Simulation summary

compound, space group, case, functional, 50% thermal conductivity accumulation frequency at 100 nm grain size [cm^-1], 90% thermal conductivity accumulation frequency at 100 nm grain size [cm^-1]
AlCuGeS₄, I4̄, at 300 K, DFT (r2SCAN), 57, 88